An Ag self-interstitial (Ag_i) in AgCu3O2 [R-3m] was studied in r2SCAN with HSE06 band edges, where its ε(+1/0) − E_v equals 1.61 eV and its E_c − ε(+1/0) equals 0.34 eV.
Within RPA+ on r2SCAN's orbitals, migration of the In interstitial in monoclinic zirconia (3+ charge state) (remark: this method missed its lab check) is found to have a migration barrier in the (-1 0 2) plane of 2.30 eV.
Within r2SCAN, a neutral F vacancy (V_F) in SrCuSeF [P4/nmm] (F-rich chemical potentials) is found to have a formation energy without structural relaxation of 6.80 eV and a total moment difference (final − initial) of 1 μ_B.
Within r2SCAN with HSE06 band edges, a Cl substitutional on O (Cl_O) in Y4GeO8 [Pnma] (4c position, (x, y, z) = (0.12, 0.25, 0.78), growth chemical potentials minimizing the defect's E_form) is found to have an energy of formation for net charge +1 with the electron chemical potential at the VBM of -0.32 eV and an energy of formation for net charge -1 with the electron chemical potential at the VBM of 6.81 eV.